First-principles data

r2SCAN run on SrRh2As2 in P3221 finished: mean atomic volume = 20.5 Å3/atom
PBE run on Nb₂PSe₂ in R3̄m, #166 finished: ΔHf = -0.84 eV atom⁻¹
PBE run on Fe₃Cr₂O₇F₇ in Cm, #8 finished: highest magnetic moment on any atom = 3.76 μB, spontaneous magnetization = 0.14 T, magnetic energy difference ΔE = E_other − EFM (lowest-energy other order) = -201 meV per magnetic atom
r²SCAN+U run on Ruddlesden–Popper Sr3V2O7 in I4/mmm finished: D_calc = 5.24 g/cm^3, decomposition energy (negative if stable) = 3 meV atom⁻¹
PBE run on TaBeB in P6₃/mmc, #194 finished: elastic shear modulus = 226.5 GPa, modulus of elasticity = 519 GPa
r²SCAN+U run on MnV2O7 in C2, element: H finished: average H binding energy at interstitial sites = 1.59 eV atom⁻¹, relative volume change on filling with hydrogen = 9.8 %, hydrogen atoms accommodated per host formula unit = 1, energy of the H-filled structure relative to competing phases = 4 meV atom⁻¹, mean binding energy of the H atoms taken up on filling = 1.59 eV
r2SCAN run on SrAc₂S₄ in Cmcm, #63 finished: computed band gap = 2.23 eV
r²SCAN linear response run on Ac₃BiFe₄O₁₂ in Pm, #6 finished: magnon bandwidth from linear-response theory = 108 meV, Curie-Weiss temperature from linear response = -882 K, magnon velocity from linear response = 38.8 km/s
r²SCAN+rVV10 run on Zr₃N₃IF₃ in P1̄, #2 finished: D_calc = 4.67 g/cm^3, decomposition energy (negative if stable) = 168 meV atom⁻¹, atomization energy per atom = 6.10 eV atom⁻¹
r²SCAN+U run on Ba₂Bi₂NiO₆ in Ccc2, #37 finished: D_calc = 6.98 g/cm^3, decomposition energy (negative if stable) = 88 meV atom⁻¹
r2SCAN run on Ti₄Ni₃Rh in Im3̄m, #229 finished: D_calc = 7.10 g/cm^3, decomposition energy (negative if stable) = 83 meV atom⁻¹, atomization energy per atom = 5.20 eV atom⁻¹, DOS at the Fermi level = 1.25 per eV per atom
r2SCAN run on ZrTi4N5 in R-3m finished: elastic shear modulus = 182 GPa, modulus of elasticity = 449 GPa